Calculated properties

SrZnF₄ [C2/c], substitutional Ba impurity at the Sr site (Ba_Sr), 1 out of 4
functional: DFT (PBEsol)
unit cell dimension a: 7.774 Å
cell parameter along the b axis: 11.81 Å
unit-cell parameter c: 5.499 Å
doped-site bond distance d_avg, averaged over the 8 nearest neighbours: 2.611 Å

Ni₃Cu [Imm2], (100) surface, 3.7 Å thick
functional: r2SCAN meta-GGA
E_surf: 2.3 J m⁻²

Ba3YFe2O9 [P-3m1], neutral Ba vacancy (site 1 of 2), 30-atom cell, from the pure elements
functional: vdW-DF-cx
remark: doubtful: it includes the strain energy of another functional's geometry
E_form: 9.2 eV

Ti₂InS [R3m], (112̄0) surface, 10.0 Å thick
functional: HSE06 hybrid DFT
DOS within ~0.2 eV of E_F: 0.402 states/eV per atom

Cd₂ZnS₃ [Pmn2₁], neutral vacancy on the Cd sublattice (V_Cd) (site 2 of 2), 24-atom cell, μ_i = μ_i(pure element)
functional: r2SCAN meta-GGA
E_form: 4.4 eV

SrMg₂Pt [Cmcm], (001) surface, 16.2 Å thick
functional: DFT (PBEsol)
calculated bandgap energy: 0.0 eV

TiAu, (100)-oriented film, thickness ~14 Å, Ag replacing the outermost Au atoms
functional: HSE06 hybrid DFT
calculated bandgap energy: 0.0 eV

Ti₂WGe₂ [P4/mbm], neutral H interstitial (Hᵢ), 30 atoms per supercell
functional: r2SCAN meta-GGA
DOS within ~0.4 eV of E_F: 0.417 states/eV per atom

Sr2Zr2Sb2OF2 [I4/mmm], neutral F interstitial, 36-atom cell, from the pure elements
functional: optB88-vdW
remark: doubtful: it includes the strain energy of another functional's geometry
E_form: -3.7 eV

SrScHfPt₂ [I4̄m2], (100) surface, 4.5 Å thick
functional: mBEEF
remark: doubtful: it includes the strain energy of another functional's geometry
E_surf: 1.2 J m⁻²

Y3Ni2Au2 [P-1]
functional: r2SCAN meta-GGA
volume: 21 Å^3/atom

Cu2Sb-type MnAlGe, substitutional Bi impurity at the Ge site (Bi_Ge), 1 out of 8
functional: PBEsol+DMFT
maximum dynamically screened moment of a d shell in the paramagnetic state: 2.309 μB
maximum instantaneous local moment of a d shell: 2.817 μB